DFT results

With DFT (PBEsol), we obtain for Va$_{\mathrm{N}}^{0}$ (next to 3 Ge and 1 Mg) in MgGeN$_2$ (magnesium germanium nitride) (space group P3m1, #156) (+2% biaxial strain in the (0001) plane of the ordered structure, 36-atom supercell) an average outward breathing displacement of the defect's nearest neighbours of 0.013 Å and a max. displacement of host atoms of 0.067 Å. With rev-vdW-DF2, we obtain for a neutral Se-on-Te antisite (site 2 of 2) in Sb4SSe3Te2 (space group P1) (30-atom cell) an average outward breathing displacement of the defect's nearest neighbours of -0.025 Å and a max. displacement of host atoms of 0.043 Å. With DFT (PBE), we obtain for Va$_{\mathrm{Si}}^{0}$ in orthorhombic platinum monosilicide (32-atom supercell) an average outward breathing displacement of the defect's nearest neighbours of -0.002 Å and a max. displacement of host atoms of 0.160 Å. Calculations on Va$_{\mathrm{C}}^{0}$ in tantalum niobium carbide (TaNbC) (space group C2/m, #12) ((11$\bar{2}$0)-oriented, in-plane biaxial strain of +1.5%, supercell size 24 atoms) with DFT (PBE) yield an average outward breathing displacement of the defect's nearest neighbours of 0.033 Å and a max. displacement of host atoms of 0.118 Å. Calculations on Va$_{\mathrm{O}}^{0}$ (5-fold site) in barium lanthanum copper oxide (Ba$_2$LaCu$_3$O$_6$) (space group P4/mmm, #123) (24-atom supercell) with DFT (PBEsol) yield an average outward breathing displacement of the defect's nearest neighbours of -0.160 Å and a max. displacement of host atoms of 0.160 Å. With r2SCAN meta-GGA, we obtain for Si$_{\mathrm{Mg}}^{0}$ in orthorhombic magnesium silicon nitride (32-atom supercell) an average outward breathing displacement of the defect's nearest neighbours of 0.091 Å and a max. displacement of host atoms of 0.776 Å. With DFT (PBEsol), we obtain for Ag$_{\mathrm{Ta}}^{0}$ in AgTaO$_3$ (silver tantalate) (space group R$\bar{3}$c, #167) (40-atom supercell) an average outward breathing displacement of the defect's nearest neighbours of 0.092 Å and a max. displacement of host atoms of 0.181 Å. With DFT (PBE), we obtain for Va$_{\mathrm{Sb}}^{0}$ (next to 1 Al and 3 Ga) in ordered In$_{0.4}$Ga$_{0.2}$Al$_{0.4}$Sb (space group Cm, #8) (30-atom supercell) an average outward breathing displacement of the defect's nearest neighbours of -0.173 Å and a max. displacement of host atoms of 0.819 Å.